{"formula": "KClO4", "sg": "Pnma", "xc": "DFT (r2SCAN)", "average QTAIM charge of K [e]": 0.91, "average QTAIM charge of Cl [e]": 3.34, "average QTAIM charge of O [e]": -1.06}
{"formula": "C9H19O5P", "sg": "P-1", "xc": "r2SCAN+rVV10", "average QTAIM charge of C [e]": 0.00, "average QTAIM charge of H [e]": 0.18, "average QTAIM charge of P [e]": 3.20, "average QTAIM charge of O [e]": -1.33}
{"formula": "InAs2Se6", "sg": "C2/c", "xc": "r2SCAN+rVV10", "average QTAIM charge of In [e]": 1.11, "average QTAIM charge of As [e]": 0.55, "average QTAIM charge of Se [e]": -0.37}
{"formula": "BaSrCuSi", "sg": "R3m", "xc": "r2SCAN+rVV10", "average QTAIM charge of Ba [e]": 0.96, "average QTAIM charge of Sr [e]": 0.75, "average QTAIM charge of Cu [e]": -0.57, "average QTAIM charge of Si [e]": -1.13}